DFT results

1. TiMo3(1 1 0) slab in Fm-3m, t_film = 6.6 Å: SCAN+rVV10 work function 4.7 eV
2. In4AlP4As in I-4m2, (100) surface, 8.3 Å film: HSE03 calculated minimum vertical band gap 1.788 eV
3. BaLa2S4 in Cmcm, neutral S monovacancy (next to 3 La), supercell size: 28 atoms: r2SCAN+D4 (remark: doubtful: the moment doesn't fit the electron count, so bands are partly filled on this k-mesh) net spin magnetic moment per cell 1.107 Bohr magnetons, largest atomic spin magnetic moment 0.068 Bohr magnetons
4. Nb4Ru5Co(0 1 0) slab in C2/m, t_film = 8.4 Å: DFT-PBEsol N(E) within ~0.2 eV of EF 1.004 states/eV per atom
5. Zr2TaGe6 in C222, (001) surface, 13.9 Å film: DFT-HSE06 N(E) within ~0.2 eV of EF 0.385 states/eV per atom
6. PuOsB4 in Cmmm, Co incorporated on the Os sublattice, 1-in-4 replacement: DFT-HSE06 (remark: not the ground state; doubtful: it includes the strain energy of another functional's geometry) energy of substitution 0.7 eV
7. Ba2LiAgCu2As4 in P-4m2: DFT-PBEsol N(E) within ~0.4 eV of EF 0.361 states/eV per atom, mixing energy relative to BaAgCuAs2 and BaLiCuAs2 in the P4/nmm structure -15.08 meV per atom
8. CaLa3Se4 in Pm-3m, neutral Xe interstitial, 32-atom cell: HISS N(E) within ~0.4 eV of EF 0.369 states/eV per atom
9. Ta6GaSb in Pm-3, Nb incorporated on the Ta sublattice, 1-in-24 replacement: MACE-MPA-0 (machine-learned potential) energy of substitution -0.2 eV
10. L12 Fe3Pt in Pm-3m, Ti incorporated on the Fe sublattice, 1-in-24 replacement: DFT-PBEsol (remark: doubtful) N(E) within ~0.4 eV of EF 1.222 states/eV per atom, spin polarisation in the vicinity of the Fermi level -25.26 %, net spin magnetic moment per cell 59.38 Bohr magnetons, largest atomic spin magnetic moment 2.617 Bohr magnetons
11. MgZrIrIn in F-43m: MACE-MPA-0 (machine-learned potential) lowest q = 0 optical phonon frequency ν_opt (minus sign if imaginary) 104.5 cm⁻¹
12. fcc Ir, neutral native Ir interstitial, supercell size: 27 atoms: TPSS N(E) within ~0.4 eV of EF 0.946 states/eV per atom
13. CsScS2 in P63/mmc: DFT-HSE06 calculated minimum vertical band gap 3.601 eV
14. 3R-AgInO2, Cr incorporated on the Ag sublattice, x_Cr = 25%: DFT-r2SCAN net spin magnetic moment per cell 4.907 Bohr magnetons
15. Ta2BP in P63/mmc, (11-20) surface, 5.0 Å film: vdW-DF2 (remark: doubtful: it includes the strain energy of another functional's geometry) surface energy per unit area 2.6 J/m²
16. Ni2AuSe3 in P-3m1, Pd incorporated on the Ni sublattice (6-fold site), 1-in-12 replacement: DFT-r2SCAN energy of substitution -0.1 eV